## amorphous InGaZnO$_{4}$, Ga atom (bonded to 4 O; 2.56 Å from the defect) at interstitial H (charge -1; as H on metal; nearest metals Zn at 1.6 Å, Zn at 1.8 Å, Ga at 2.6 Å, Zn at 2.7 Å and In at 3.2 Å)
LAK on r²SCAN geometries results
remark: such values missed their lab check; a learned potential made the glass; usually not the lowest form at this charge
⁷¹Ga quadrupolar coupling constant C_Q: 12.3 MHz

## amorphous Ga2O3, Ga atom (bonded to 4 O at 1.81 to 1.92 Å), defect-free, quenched sample 3
HSE06 on r²SCAN geometries results
remark: such values missed their lab check; a learned potential made the glass
⁷¹Ga quadrupolar coupling constant C_Q: -20.5 MHz

## amorphous oxide of Ga and Zn in the atomic ratio 1:2, Ga atom (bonded to 4 O; 3.12 Å from the defect) at an O vacancy (charge +2; the missing O was bonded to 1 Ga and 2 Zn; nearest metals Zn at 2.5 Å, Zn at 2.5 Å, Ga at 2.9 Å, Ga at 3.1 Å and Ga at 3.4 Å)
LAK on r²SCAN geometries results
remark: such values missed their lab check; a learned potential made the glass; includes a lasting rearrangement of the glass
⁷¹Ga quadrupolar coupling constant C_Q: 24.5 MHz